First-principles data

Within r²SCAN, an O atom (bonded to 2 Ga and 1 Zn at 1.87 to 1.94 Å) in amorphous Ga-Zn oxide (Ga:Zn = 1:1) (defect-free, quenched sample 7) (remark: such values missed their lab check; a learned potential made the glass) is found to have a C_Q(¹⁷O) of -3.49 MHz and an asymmetry parameter η of the electric field gradient tensor of 0.78.